Computed values

- hexagonal-diamond Ge (space group P63/mmc), +3% shear strain between [0001] and [1-100]: DFT-PBEsol energy relative to the unstrained cell 2.382 meV/atom, shear stress 1.125 GPa
- ordered Ta0.25Nb0.75P2 (space group P1, No. 1), +3.6% biaxial strain in the (001) plane: PET-OMAD-S+D3(BJ) (machine-learned potential) energy relative to the unstrained cell 33.33 meV/atom, mean in-plane stress, positive in tension 9.537 GPa
- Ag2CdS2SeSnTe (space group Cm, No. 8), +1.2% uniaxial strain along [010]: DFT-PBEsol energy relative to the unstrained cell 0.442 meV/atom, uniaxial stress, positive in tension 0.475 GPa
- Cd5Hg2STe6 (space group Cm, No. 8), +1.2% biaxial strain in the (001) plane: PET-MAD-S 1.6+D3(BJ) (machine-learned potential) energy relative to the unstrained cell 1.373 meV/atom, mean in-plane stress, positive in tension 0.547 GPa
- FeNiPd2 (space group P4/mmm, No. 123), +2% biaxial strain in the (001) plane, other dimensions held: EAM (force field) energy relative to the unstrained cell 11.28 meV/atom, mean in-plane stress, positive in tension 6.538 GPa
- CsI3In (space group R-3, No. 148), -0.75% biaxial strain in the (0001) plane: DFT (r2SCAN) energy relative to the unstrained cell 0.440 meV/atom, mean in-plane stress, positive in tension -0.198 GPa
- As3WY (space group P2_1/m, No. 11), -1.5% biaxial strain in the (001) plane: WC energy relative to the unstrained cell 2.358 meV/atom, mean in-plane stress, positive in tension -0.755 GPa
- CoPtNi2Si4 (space group Pm), -1% uniaxial strain along [100]: DFT (r2SCAN) (remark: doubtful) energy relative to the unstrained cell 0.880 meV/atom